Q: What does r²SCAN give for Na(Al) in Sr2AlNbO6 (Fm-3m, #225) (site fraction 1/4)?
A: The a is 7.902 Å, the mean dopant–neighbour distance over the 6 closest atoms is 2.168 Å and the per-atom volume change ΔV/V0 is 4.475 %.

Q: What does HSE06 give for Mg2MnI6 (P-31m)?
A: The largest local spin magnetic moment μ_spin is 4.539 Bohr magnetons.

Q: What does PBEsol give for the (001) surface of Ni4AgS8 (F-43m) (4.8 Å film)?
A: The vacuum work function is 5.6 eV.

Q: What does TASK give for Sc2IrAg (110) (Fm-3m, #225) (9.3 Å slab)?
A: The vacuum work function is 3.3 eV.